{"compound": "RbHoCdBr6", "space_group": "No. 163", "method": "r2SCAN+rVV10 shifted to the HSE06 gap", "refractive index n (λ → ∞)": 1.79, "ε_∞": 3.19, "real refractive index (589 nm)": 1.82, "optical anisotropy Δn in the long-wavelength limit": 0.018, "589 nm birefringence": 0.023, "constringence": 28}